Computed values

Compound & Symmetry & Method & Result \\
\hline
RuIBr2 & Amm2 & r2SCAN+rVV10 & unscreened plasma energy of free electrons 0.63 eV; least unscreened plasma energy over polarisations 0.56 eV; lowest plasmon 4.17 eV; width of clear window above plasmon 0.00 eV; sunlight absorbed by an opaque piece 73 %; daylight through a 10 nm film 56 % \\
tetragonal Ru$_2$MoSi & P4/mmm, tetragonal & r2SCAN meta-GGA & unscreened plasma energy of free electrons 6.31 eV; least unscreened plasma energy over polarisations 4.21 eV; sunlight absorbed by an opaque piece 40 %; daylight through a 10 nm film 12 %; width of hyperbolic range 0.00 eV; mean interband ε2 from 800 to 2500 nm 19 \\
tetragonal ScAg$_4$ & I4/m, tetragonal & r2SCAN meta-GGA & unscreened plasma energy of free electrons 4.42 eV; lowest plasmon 9.20 eV; plasmonic quality −ε1/ε2 at 633 nm 0.25; sunlight absorbed by an opaque piece 42 %; daylight through a 10 nm film 24 %; width of hyperbolic range 0.00 eV \\
orthorhombic Ir$_3$Ga & Imm2, orthorhombic & r2SCAN meta-GGA & unscreened plasma energy of free electrons 5.18 eV; least unscreened plasma energy over polarisations 3.19 eV; lowest plasmon 14.33 eV; sunlight absorbed by an opaque piece 36 %; daylight through a 10 nm film 14 %; width of hyperbolic range 0.00 eV \\
tetragonal Y$_2$NbRh$_5$Ga$_2$ & P4/mbm, tetragonal & r2SCAN meta-GGA & unscreened plasma energy of free electrons 3.67 eV; least unscreened plasma energy over polarisations 1.90 eV; lowest plasmon 12.84 eV; sunlight absorbed by an opaque piece 43 %; daylight through a 10 nm film 26 %; width of hyperbolic range 0.00 eV \\
Ti4Mo3Zn & Pmmm & r2SCAN meta-GGA & unscreened plasma energy of free electrons 4.84 eV; least unscreened plasma energy over polarisations 3.33 eV; lowest plasmon 12.31 eV; plasmonic quality −ε1/ε2 at 633 nm 0.03; sunlight absorbed by an opaque piece 35 %; daylight through a 10 nm film 17 % \\
orthorhombic LaAg$_2$Bi$_2$ & Cmcm, orthorhombic & r2SCAN+rVV10 & unscreened plasma energy of free electrons 4.34 eV; least unscreened plasma energy over polarisations 1.92 eV; lowest plasmon 11.45 eV; sunlight absorbed by an opaque piece 43 %; daylight through a 10 nm film 25 %; width of hyperbolic range 0.00 eV \\
hexagonal Y$_4$InSnN$_2$ & P$\bar{6}$m2, hexagonal & r2SCAN meta-GGA & unscreened plasma energy of free electrons 3.76 eV; least unscreened plasma energy over polarisations 1.16 eV; lowest plasmon 12.60 eV; sunlight absorbed by an opaque piece 46 %; daylight through a 10 nm film 37 %; width of hyperbolic range 0.00 eV \\
tetragonal HfZrAu & P4/mmm, tetragonal & r2SCAN meta-GGA & unscreened plasma energy of free electrons 3.53 eV; least unscreened plasma energy over polarisations 3.07 eV; lowest plasmon 13.36 eV; sunlight absorbed by an opaque piece 43 %; daylight through a 10 nm film 21 %; width of hyperbolic range 0.00 eV \\
orthorhombic BaAg$_4$Ga$_2$ & Cmmm, orthorhombic & r2SCAN meta-GGA & unscreened plasma energy of free electrons 4.99 eV; least unscreened plasma energy over polarisations 4.67 eV; lowest plasmon 7.38 eV; plasmonic quality −ε1/ε2 at 633 nm 0.34; sunlight absorbed by an opaque piece 37 %; daylight through a 10 nm film 29 % \\
tetragonal BaPt$_2$Sb$_2$ & P4/nmm, tetragonal & r2SCAN meta-GGA & unscreened plasma energy of free electrons 4.26 eV; least unscreened plasma energy over polarisations 2.31 eV; lowest plasmon 12.24 eV; plasmonic quality −ε1/ε2 at 633 nm 0.26; sunlight absorbed by an opaque piece 44 %; daylight through a 10 nm film 39 % \\
tetragonal BaScGe & P4/nmm, tetragonal & r2SCAN meta-GGA & unscreened plasma energy of free electrons 1.91 eV; least unscreened plasma energy over polarisations 1.81 eV; lowest plasmon 10.56 eV; sunlight absorbed by an opaque piece 60 %; daylight through a 10 nm film 30 %; width of hyperbolic range 0.00 eV \\
orthorhombic YTh$_2$P$_3$ & Immm, orthorhombic & r2SCAN meta-GGA & unscreened plasma energy of free electrons 5.01 eV; least unscreened plasma energy over polarisations 4.86 eV; lowest plasmon 1.55 eV; width of clear window above plasmon 0.14 eV; sunlight absorbed by an opaque piece 54 %; daylight through a 10 nm film 62 % \\
Fe2Co & Cmcm & r2SCAN meta-GGA & unscreened plasma energy of free electrons 6.53 eV; least unscreened plasma energy over polarisations 6.35 eV; lowest plasmon 6.94 eV; plasmonic quality −ε1/ε2 at 633 nm 0.06; sunlight absorbed by an opaque piece 38 %; daylight through a 10 nm film 24 % \\
Hf4SnSi & P4/mcc & r2SCAN meta-GGA & unscreened plasma energy of free electrons 3.35 eV; least unscreened plasma energy over polarisations 2.59 eV; lowest plasmon 16.78 eV; sunlight absorbed by an opaque piece 47 %; daylight through a 10 nm film 28 %; width of hyperbolic range 0.00 eV \\
cubic Ba$_2$InTeO$_6$ & Fm$\bar{3}$m, cubic & r2SCAN meta-GGA & unscreened plasma energy of free electrons 3.18 eV; lowest plasmon 1.25 eV; interband onset 1.33 eV; width of clear window above plasmon 0.08 eV; sunlight absorbed by an opaque piece 71 %; daylight through a 10 nm film 88 % \\